First-principles data

Task: estimate the r²SCAN result for SnGa₅Zn [P4/mmm].
Answer: interband contribution to ε_2 at 3 eV 8.3 and interband contribution to ε_2 at 5 eV 1.9

Task: estimate the r²SCAN result for ScTi2AlN [P4/mmm].
Answer: interband contribution to ε_2 at 3 eV 15 and interband contribution to ε_2 at 5 eV 6.1